{"formula": "NiPO4", "sg": "No. 109", "xc": "HSE06", "maximum spin magnetic moment on a single atom [μB]": 0.997}
{"formula": "powellite (CaMoO4)", "case": "Hf substituting for Ca (Hf_Ca), 1 of 4 replaced", "xc": "HSE06", "remark": "doubtful: the result may have an error that comes from the set-up or the analysis", "maximum spin magnetic moment on a single atom [μB]": 0.505}